Calculated properties

DFT (r2SCAN) run on CdHg2Zn2Se5 (space group I-4m2, no. 119), +2% isotropic strain within the (001) plane finished: energy difference ΔE with respect to the unstrained lattice = 3.303 meV atom⁻¹, direction-averaged in-plane stress σip (positive for tension) = 0.983 GPa